Simulation summary

[HSE06 (PySCF)] pathway for AlH insertion into the H3Ge-OH bond: binding energy of the complex = 57.68 kJ/mol, insertion barrier = -40.73 kJ/mol, reaction energy = -262.85 kJ/mol
[CCSD(T) at the basis limit] the insertion of Al(OH) into H3Si-F: binding energy of the complex = 10.35 kJ/mol, insertion barrier = 65.34 kJ/mol, reaction energy = -130.01 kJ/mol
[MP2 (PySCF, basis: jun-cc-pV(Q+d)Z)] insertion reaction BCl + H3Ge–Cl → H3Ge–BCl–Cl: binding energy of the complex = 9.83 kJ/mol, insertion barrier = 31.31 kJ/mol, reaction energy = -289.88 kJ/mol
[OrbMol (a learned potential, on PBE0 structures)] insertion reaction BCl + Cl3Si–Cl → Cl3Si–BCl–Cl: binding energy of the complex = 5.55 kJ/mol, reaction energy = -232.83 kJ/mol
[OrbMol (a learned potential, on PBE0 structures)] the insertion of SiF2 into H3Si-NH2: binding energy of the complex = 50.75 kJ/mol, insertion barrier = 33.00 kJ/mol, reaction energy = -141.85 kJ/mol
[CCSD(T) at the basis limit] insertion reaction Ga(PH2) + H3Ge–Cl → H3Ge–Ga(PH2)–Cl: binding energy of the complex = 21.54 kJ/mol, insertion barrier = 43.06 kJ/mol, reaction energy = -141.54 kJ/mol
[CCSD(T) at the basis limit] the insertion of AlH into H3Si-PH2: binding energy of the complex = 27.24 kJ/mol, insertion barrier = 41.86 kJ/mol, reaction energy = -144.78 kJ/mol
[CCSD(T) (PySCF, jul-cc-pV(D+d)Z)] the insertion of AlCl into H3CH2Si-OH: binding energy of the complex = 34.40 kJ/mol, insertion barrier = 54.01 kJ/mol, reaction energy = -102.33 kJ/mol
[CCSD(T) at the basis limit] pathway for Al(OH) insertion into the H3Si-NH2 bond: binding energy of the complex = 23.96 kJ/mol, insertion barrier = 63.60 kJ/mol, reaction energy = -115.30 kJ/mol
[OrbMol (a learned potential, on PBE0 structures)] pathway for GaH insertion into the H3CH2Si-PH2 bond: binding energy of the complex = 4.72 kJ/mol, insertion barrier = 145.23 kJ/mol, reaction energy = -82.48 kJ/mol
[CCSD(T) (PySCF, jul-cc-pV(D+d)Z)] the insertion of AlH into H3SiH2Si-OH: binding energy of the complex = 41.02 kJ/mol, insertion barrier = -3.12 kJ/mol, reaction energy = -176.12 kJ/mol
[CCSD(T) at the basis limit] insertion reaction SiH(NH2) + H3Si–I → H3Si–SiH(NH2)–I: binding energy of the complex = 10.63 kJ/mol, insertion barrier = 20.66 kJ/mol, reaction energy = -166.75 kJ/mol
[OrbMol (a learned potential, on PBE0 structures)] the insertion of Al(SiH3) into ClH2Si-F: binding energy of the complex = 19.65 kJ/mol, insertion barrier = 51.62 kJ/mol, reaction energy = -149.82 kJ/mol
[MP2 (Psi4)] the insertion of SiH2 into H3Si-NH2: binding energy of the complex = 98.47 kJ/mol, insertion barrier = -48.54 kJ/mol, reaction energy = -224.68 kJ/mol
[OrbMol (a learned potential, on PBE0 structures)] the insertion of AlF into H3Si-OCH3: binding energy of the complex = 32.36 kJ/mol, insertion barrier = 54.66 kJ/mol, reaction energy = -94.92 kJ/mol
[HSE06 (PySCF, basis: jun-cc-pV(Q+d)Z)] pathway for AlF insertion into the H3Sn-PH2 bond: binding energy of the complex = 8.99 kJ/mol, insertion barrier = 54.84 kJ/mol, reaction energy = -106.81 kJ/mol